r2SCAN meta-GGA run on Cr2 K1 La1 O8 (space group #14) finished: electron density of states mass = 12 m_e, effective density of conduction states at 300 K = 1e+21 per cm³, distance to the next conduction band = 0.00 eV, hole mass = 12 m_e, hole density of states mass = 14 m_e, effective density of valence states at 300 K = 1.3e+21 per cm³
r2SCAN meta-GGA run on Zr6FeAu2 (space group P-62m) finished: mean Bader basin volume (Zr) = 17.4 Å³, mean Bader basin volume (Fe) = 20.8 Å³, mean Bader basin volume (Au) = 28.4 Å³
HSE06 hybrid DFT run on Br6 I2 In3 U1 (space group #12) finished: sizes of the largest moments within atomic spheres (U) = 2.73 μB
r2SCAN meta-GGA run on Fe1 Hf1 Ta1 (space group #107) finished: log moment slope with log volume = 2.43, hydrostatic bulk modulus = 160 GPa